Simulation summary

formula & case & method & remark & log10 of the net rate per site in s⁻¹ at 150 °C, ignoring competing reactions & log10 of the net rate per site in s⁻¹ at 250 °C, ignoring competing reactions & log10 of the net rate per site in s⁻¹ at 350 °C, ignoring competing reactions \\
\hline
amorphous SiO2 with 4.1 OH per nm² & reaction O-H* + AlMe3 → O-AlMe2* + CH4 (AlMe3 = trimethylaluminium) at a full inhibitor layer of bis(dimethylamino)dimethylsilane (bound by SiMe2(NMe2)2 + H* → SiC4H12N* + C2H7N; 2.1 per nm²), less one molecule per cell,, 1.45 nm² cell, gas at 10 Pa & transition-state theory on r²SCAN+rVV10 & not checked against measurements; one patch of a glass that a learned potential made; the reference layer relaxed to a lower form; the slab has a lower form; with estimated vibrations & 3.7 & 3.3 & 2.8 \\
bare Ru(0001) & reaction RuO4 → RuO3* + O* at a full inhibitor layer of butanal (bound by butanal → C4H7O* + ½ H2; 3.8 per nm²), less one molecule per cell,, 1.57 nm² cell, gas at 10 Pa & transition-state theory on optB88-vdW//r²SCAN+rVV10 & not checked against measurements; from a constrained structure, not a true saddle; its electronic state is in doubt; the inhibitors move aside, over an unknown barrier; the product can fall back, so it assumes a further step that takes 1 s; with estimated vibrations & 2.0 & 1.7 & 1.5 \\
a-Si$_3$N$_4$ slab terminated by NH$_2$ (4.3 nm⁻²) and NH (4.3 nm⁻²) & reaction [C8H17O3P]H* + RuO4 → [C8H17O3P]ORuO2(OH)* at a full inhibitor layer of octylphosphonic acid (bound by OctPO3H2 + NH2* → PC8H18O3* + NH3; 4.3 per nm²), less one molecule per cell,, 1.16 nm² cell, gas at 10 Pa & transition-state theory on rev-vdW-DF2//r²SCAN+rVV10 & not checked against measurements; an unconfirmed saddle; its edge-sharing tetrahedra may be unusually reactive; one patch of a glass that a learned potential made; the reference layer relaxed to a lower form; the slab has a lower form; with estimated vibrations & -8.2 & -6.6 & -5.5 \\